## Ag8Cu8Hg8CrGe7S32 (I-4)
r2SCAN meta-GGA results
remark: with spin-orbit coupling
ΔE vs. competing phases: 26 meV/atom

## Ta8Zn (I4/mmm)
r2SCAN+rVV10 results
remark: with spin-orbit coupling
ΔE vs. competing phases: 51 meV/atom